Calculated properties

1. As1 Ga1 In1 Sb1 [R3m], (112̄0) surface plane, 8.6 Å thick film: DFT (LDA) E_vac − E_CBM 4.14 eV
2. C1 Si3 [P3m1], (112̄0) surface plane, 5.0 Å thick film: MACE-MPA-0 (machine-learned potential) surface energy γ 1.02 J m⁻²
3. ThNiIn [P-62m], (10-10) surface, 12.5 Å film: DFT (r2SCAN) average nearest-neighbor distance 2.771 angstrom, height difference between the highest and lowest nuclei in the film 11.19 angstrom, shortest interatomic distance 2.618 angstrom
4. Cd1 Mg2 S6 Zn3 [P3m1], neutral sulfur vacancy (V_S) (site 6 of 6), 36-site supercell, all Δμ = 0 relative to the elemental phases: PET-OMat-S (machine-learned potential) defect formation energy 3.52 eV
5. Al3N2P [Imm2], (100) surface, 6.7 Å film: DFT-PBE average nearest-neighbor distance 1.923 angstrom, height difference between the highest and lowest nuclei in the film 6.239 angstrom, shortest interatomic distance 1.809 angstrom
6. As1 Nb2 P1 [Pc]: PBE0 theoretical E_g 0.00 eV
7. hafnium monosilicide, film with its surfaces parallel to the (001) planes, thickness ≈ 8 Å, Zr substituted for the outermost Hf: DFT-PBE theoretical E_g 0.00 eV
8. In1 Sc1 Se3 [P6₃/mmc], (112̄0) surface plane, 4.3 Å thick film: PET-OMat-S (machine-learned potential) surface energy γ 0.17 J m⁻²
9. Cd4 S3 Se2 Zn1 [Imm2], (100) surface plane, 4.1 Å thick film: DFT-PBEsol theoretical direct band gap 2.123 eV
10. Ga5 In1 Se6 [Cm], nanosheet, 2-layer: r²SCAN+D3(BJ) (remark: doubtful) VBM depth below vacuum 5.68 eV
11. Ga1 In2 P3 [I4̄m2], (100) surface plane, 6.1 Å thick film: PBEsol+D3(BJ) VBM depth below vacuum 5.06 eV
12. Al1 Co1 Cu1 Ti1 [Pmm2], (110) surface plane, 4.4 Å thick film: DFT-PBEsol theoretical E_g 0.00 eV
13. Al1 Ga1 N2 [R3̄m], (101̄0) surface plane, 4.3 Å thick film: DFT-PBE average nearest-neighbor distance 1.842 angstrom, height difference between the highest and lowest nuclei in the film 4.855 angstrom, shortest interatomic distance 1.753 angstrom
14. molybdenum monoarsenide [I4₁md], (110) surface plane, 4.7 Å thick film: DFT-PBEsol theoretical E_g 0.00 eV
15. Pb2SO, sheet: HSEsol theoretical E_g 2.08 eV
16. Mo2 W1 [Fmmm], (010) surface plane, 6.7 Å thick film: DFT-PBEsol electron work function 4.86 eV
17. BN [P-6m2], sheet, 2 layers: DFT (r2SCAN) electron band mass 0.49 m₀
18. antimony(III) telluride [R3̄m], neutral antisite antimony on the tellurium sublattice (Sb_Te) (3-fold site), 35-atom supercell, Te-rich conditions: SevenNet-0+D3(BJ) (machine-learned potential) defect formation energy 0.81 eV
19. lithium magnesium nitride [Pnma], neutral antisite lithium on the magnesium sublattice (Li_Mg), supercell of 24 atoms: hybrid DFT (HSE06) (remark: doubtful) cell spin magnetic moment 0.000 μB, highest spin magnetic moment among all atomic sites 0.002 μB
20. zinc-blende aluminum antimonide, (110) surface plane, 8.8 Å thick film: PET-OMAD-S (machine-learned potential) surface energy γ 0.60 J m⁻²
21. In2SeS, neutral Se vacancy in a sheet, 36-atom cell, from the pure elements: DFT-PBE defect formation energy 2.01 eV
22. hexagonal sodium antimonide [P6₃/mmc], lead at the sodium position (Pb_Na) (11-fold site), 1 out of 18: RPBE (remark: doubtful: it includes the strain energy of another functional's geometry) substitution energy E_sub 1.02 eV
23. InGaAl2N4 [Pm], neutral Al vacancy (site 2 of 2), 32-atom cell, from the pure elements: DFT (r2SCAN) defect formation energy 9.04 eV
24. Si11 Sn1 [P4̄m2], neutral silicon vacancy (V_Si) (site 6 of 6), 24-atom supercell, Sn-rich conditions: DFT-PBEsol defect formation energy 3.23 eV